Simulation summary

Sc3AlB2N6 [Amm2, No. 38]; PET-OMAD-S (machine-learned potential) (remark: doubtful: it includes the strain energy of another functional's geometry); formation energy from the elements: -0.8 eV/atom
ZrTiSiGe [Pmm2, No. 25]; r2SCAN (remark: doubtful: it includes the strain energy of another functional's geometry); formation energy from the elements: -0.5 eV/atom